DFT results

Hf<sub>6</sub>VSb<sub>2</sub> [P31m], neutral vacant Hf site (Va<sub>Hf</sub>) (14-fold site), pure-element reservoirs, 27-atom supercell / PET-MAD-S 1.6 (machine-learned potential) / formation energy: 1.24 eV
Cs<sub>2</sub>PdH<sub>2</sub> [I4/mmm], neutral vacant Cs site (Va<sub>Cs</sub>), pure-element reservoirs, 25-atom supercell / optPBE-vdW (remark: doubtful: it includes the strain energy of another functional's geometry) / formation energy: 1.84 eV
CaPt6B2 [P-31m], neutral Ca interstitial, 27-atom cell, from the pure elements / r2SCAN / formation energy: -2.62 eV
Sc<sub>2</sub>Ir<sub>5</sub>B<sub>2</sub>Si [P4/mbm], neutral vacant Sc site (Va<sub>Sc</sub>), pure-element reservoirs, 40-atom supercell / SevenNet-l3i5 (machine-learned potential) / formation energy: 3.08 eV
V<sub>3</sub>C<sub>2</sub> [R-3c], neutral H interstitial (H<sub>i</sub>), V-rich case, periodic cell with 40 atoms / PBEsol / formation energy: -0.36 eV
Pt5NiAl9 [P3m1], neutral Al vacancy (site 1 of 9), 45-atom cell, from the pure elements / PBEsol / formation energy: 2.41 eV
In<sub>6</sub>AlSb<sub>7</sub> [I-4m2], neutral vacant In site (Va<sub>In</sub>) (site 3 of 3), pure-element reservoirs, 28-atom supercell / r2SCAN / formation energy: 3.05 eV
Li<sub>2</sub>ZnGeO<sub>4</sub> [Pmn2<sub>1</sub>], neutral Ge-on-Zn antisite (Ge<sub>Zn</sub>), pure-element reservoirs, 32-atom supercell / r2SCAN / formation energy: 2.62 eV
Fe<sub>4</sub>CoGe<sub>2</sub> [R-3m], neutral Ge-on-Fe antisite (Ge<sub>Fe</sub>) (next to 1 Co, 9 Fe and 4 Ge), pure-element reservoirs, 28-atom supercell / HSE06 (remark: doubtful: it includes the strain energy of another functional's geometry) / formation energy: 1.62 eV
Na<sub>2</sub>TiF<sub>6</sub> [P-31m], neutral Li interstitial (Li<sub>i</sub>), pure-element reservoirs, 27-atom supercell / r2SCAN+D3(BJ)-ATM / formation energy: -1.90 eV
MgSnSb [P1], neutral Mg-on-Sn antisite (Mg<sub>Sn</sub>) (site 2 of 2), pure-element reservoirs, 24-atom supercell / PBEsol / formation energy: 0.34 eV
VCuGa<sub>2</sub> [P4/mmm], neutral vacant Cu site (Va<sub>Cu</sub>), pure-element reservoirs, 32-atom supercell / r2SCAN+SOC / formation energy: 0.81 eV
Pt3SnSeS7 [Cm], neutral Pt vacancy (site 1 of 3), 24-atom cell, from the pure elements / LDA (remark: doubtful: it includes the strain energy of another functional's geometry) / formation energy: 3.91 eV
ZrSnS<sub>3</sub>Se [Imm2], neutral S-on-Se antisite (S<sub>Se</sub>), pure-element reservoirs, 24-atom supercell / PET-MAD-S 1.6 (machine-learned potential) / formation energy: -0.32 eV
Ba3CaGa3 [P63/mmc], neutral Ca vacancy, 42-atom cell, from the pure elements / PBEsol / formation energy: 0.75 eV
ZrPtAl [P-62c], neutral Xe interstitial, 36-atom cell, from the pure elements / r2SCAN / formation energy: 10.91 eV